{"compound": "Ti₃Zn₂", "space_group": "I4/mmm", "method": "r2SCAN meta-GGA", "magnetisation μ0M [T]": 0.097, "spin polarization at the Fermi level [%]": -14}
{"compound": "MgHg₄S₅", "space_group": "I-4m2", "method": "r2SCAN+rVV10", "enthalpy of formation [eV per atom]": -0.5}
{"compound": "V₄WRu₅", "space_group": "P4/mmm", "method": "r2SCAN meta-GGA", "real permittivity ε′ at 633 nm": 7.7, "imaginary dielectric function ε2(633 nm)": 34}
{"compound": "Sr2FeGaO5", "space_group": "Cmc21", "method": "r2SCAN+U shifted to the HSE06 gap", "n(0)": 1.95, "high-frequency dielectric constant": 3.78, "index of refraction n for 589 nm light": 2.00, "zero-frequency electronic birefringence Δn(0)": 0.087, "optical birefringence at 589 nm": 0.105, "V-number": 24}
{"compound": "ThNi₄Cd", "space_group": "F-43m", "method": "r2SCAN meta-GGA", "⟨q_Bader⟩(Th) [e]": 1.58, "⟨q_Bader⟩(Ni) [e]": -0.41, "⟨q_Bader⟩(Cd) [e]": 0.07}
{"compound": "LiGaCr₄O₈", "space_group": "F-43m", "method": "r2SCAN+U", "ΔE_hull [meV per atom]": 0.0, "crystal density [g/cc]": 4.87}
{"compound": "Sc₅ZrRh₄", "space_group": "P4/mmm", "method": "r2SCAN meta-GGA", "N_3d(EF) of Sc in states/(eV·Sc atom)": 0.36, "N_4d(EF) of Zr in states/(eV·Zr atom)": 1.02, "N_4d(EF) of Rh in states/(eV·Rh atom)": 0.29}
{"compound": "Ni₆CuZn", "space_group": "P-6m2", "method": "r2SCAN meta-GGA", "450 nm reflectance [%]": 57, "550 nm reflectance [%]": 66, "633 nm reflectance [%]": 67, "650 nm reflectance [%]": 67}
{"compound": "Mg₃Zn₄Ga₄", "space_group": "Immm", "method": "r2SCAN meta-GGA", "3d orbital population per Zn atom (occupied states)": 10, "normalized first moment of the occupied Zn 3d projected density of states about EF [eV]": -7.97, "4s orbital population per Ga atom (occupied states)": 1.5, "normalized first moment of the occupied Ga 4s projected density of states about EF [eV]": -6.84, "4p orbital population per Ga atom (occupied states)": 3.3, "normalized first moment of the occupied Ga 4p projected density of states about EF [eV]": -3.38}
{"compound": "Sm₂OSeF₂", "space_group": "P6₃/m", "method": "HSE06 hybrid DFT", "remark": "4f levels left out", "theoretical band gap [eV]": 3.7}
{"compound": "LaNiB₃O₇", "space_group": "Cmme", "method": "r2SCAN+U", "electron effective mass m* [m₀]": 7.30}
{"compound": "vanadium dioxide", "space_group": "C2/c", "method": "r2SCAN+U", "effective mass of holes in a direction inclined at 3° to [10−1] [m₀]": 3.0, "hole eff. mass (b direction) [m₀]": 5.8, "effective mass of holes in a direction inclined at 24° to [101] [m₀]": 8.3}